DFT results

| Formula | System | Functional | Remark | Electron affinity (from the bulk band edge, mean of both faces) [eV] |
|---|---|---|---|---|
| slab model of the monoclinic ZrO$_{2}$ (-111) surface (P21/c, free-standing, 5 cation layers) | peroxide-type oxygen adsorption on both sides, 4 O per side per 44 Å² cell | one-shot HSE06 on r2SCAN+rVV10 orbitals and geometries | not checked against measurements; the k-mesh can miss a band edge | 4.23 |
| free-standing (101) slab of tetragonal (P42/nmc) HfO$_{2}$ with 5 cation layers | indexed with a = 3.6 Å, b = 3.6 Å, c = 5.2 Å, clean slab biaxially strained by +3%, symmetry fixed | r2SCAN+rVV10 | not checked against measurements; keeps its phase only while its symmetry is held; the k-mesh can miss a band edge | 2.30 |